Calculated properties

According to LAK on r2SCAN geometries, an O atom (bonded to 3 In; 3.86 Å from the defect) at interstitial H (charge -1; as a hydroxyl; nearest metals Ga at 2.5 Å, In at 2.7 Å, In at 2.9 Å, In at 2.9 Å and In at 2.9 Å) in a-In–Ga–Zn–O with cation ratio In:Ga:Zn = 10:1:1 (remark: such values missed their lab check; a learned potential made the glass; metals trap two of the electrons, and in HSE06 such forms are almost never as stable as charge +1; the sign means little, as η is near 1) has a ¹⁷O quadrupolar coupling constant C_Q of 2.62 MHz. At the DFT (r2SCAN) level, an O atom (bonded to 3 In and 1 Zn; 3.51 Å from the defect) at interstitial H (charge -1; as a hydroxyl; nearest metals Zn at 2.3 Å, Zn at 2.4 Å, In at 2.5 Å, Zn at 2.7 Å and Ga at 2.8 Å) in a-In–Ga–Zn–O with cation ratio In:Ga:Zn = 5:1:3 (remark: such values missed their lab check; a learned potential made the glass; the structure isn't a minimum in HSE06; it may ionize in a larger cell; metals trap two of the electrons, and in HSE06 such forms are almost never as stable as charge +1; includes a lasting rearrangement of the glass) shows a ¹⁷O quadrupolar coupling constant C_Q of -2.45 MHz and a quadrupole asymmetry parameter η of 0.29. At the LAK on r2SCAN geometries level, an O atom (bonded to 2 In and 1 Ga; to 2 In and 2 Ga without the defect; 3.32 Å from the defect) at an O vacancy (charge +2; the missing O was bonded to 1 In and 2 Ga; nearest metals Ga at 2.1 Å, Ga at 2.2 Å, In at 2.9 Å, In at 3.3 Å and Ga at 3.4 Å) in amorphous In-Ga oxide (In:Ga = 1:2) (remark: such values missed their lab check; a learned potential made the glass) shows a ¹⁷O quadrupolar coupling constant C_Q of 2.99 MHz. At the r2SCAN with semicore states level, an O atom (bonded to 2 In and 1 Ga at 1.93 to 2.19 Å) in a-In–Ga–Zn–O with cation ratio In:Ga:Zn = 3:1:1 (non-defective cell, melt-quench realization 7) (remark: such values missed their lab check; a learned potential made the glass) shows a ¹⁷O quadrupolar coupling constant C_Q of 4.38 MHz.